B2 MgSc (space group Pm-3m), +1% uniaxial strain along [110] by r2SCAN => ρ 2.457 g cm⁻³, mean nearest-neighbour distance 3.115 angstrom, shortest Sc–neighbor distance in the first coordination shell 3.115 angstrom, maximum first-shell bond length around scandium 3.128 angstrom, ⟨ε⊥⟩ -0.248 %
Ca4GeN4 (space group P21/c, monoclinic), +3% biaxial strain in the (010) plane by r2SCAN+D3(BJ)-ATM => me* 0.35 m0
SnGeO4 (space group I-4m2, tetragonal), +1.2% uniaxial strain along [001] by rigid-ion Morse (force field) => total energy per atom referenced to zero strain 0.887 meV atom⁻¹, applied uniaxial stress (σ > 0 for tension) 1.999 GPa
LaSi2 (space group I4/mmm, tetragonal) by LDA => computed band gap 0.00 eV; vs lab value: LaSi2 (tetragonal, I41/amd): band gap = 0 eV (a metal, no gap)
Cs2PbCdCl6 (space group P4/mmm, tetragonal), +1% biaxial strain in the (001) plane by WC => me* 0.36 m0
W3Mo (space group C2/m, monoclinic), R-3m order by PBE+SOC => D(E) averaged from about 0.4 eV below to about 0.4 eV above EF 0.517 states/eV per atom
BaSrZrTiO6 (space group Pmmm), at 8 GPa by LDA+U => computed minimum direct energy gap 2.642 eV
CsSrI3 (space group Pm-3m, cubic) by SevenNet-0+D3(BJ) (machine-learned potential) (remark: without LO-TO splitting) => highest-frequency Γ mode without LO–TO splitting 132 1/cm
MoWSSe3 (space group P3m1), +3% uniaxial strain along [0001] by rev-vdW-DF2 => atomic volume 20.4 Å³ per atom
PtSiCSn (space group P3m1) by MACE-MPA-0 (machine-learned potential) (remark: without LO-TO splitting) => highest-frequency Γ mode without LO–TO splitting 686 1/cm
MoAs (space group I41md, tetragonal) by SCAN (remark: doubtful: it includes the strain energy of another functional's geometry) => heat of formation -0.23 eV/atom
NbTiMoN3 (space group Amm2, orthorhombic), -1.6% biaxial strain in the (001) plane by PBEsol => D(E) averaged from about 0.2 eV below to about 0.2 eV above EF 0.162 states/eV per atom, total energy per atom referenced to zero strain 13.43 meV atom⁻¹, average in-plane normal stress (+ tensile, − compressive) -13.10 GPa